* amorphous phase of InGaZnO$_4$ (3 K/ps quench), In atom (bonded to 5 O at 2.07 to 2.24 Å), quenched structure 2, no defects: LAK on r2SCAN geometries (remark: such values missed their lab check, which had only other elements; a learned potential made the glass) indium-115 quadrupolar coupling C_Q -198 MHz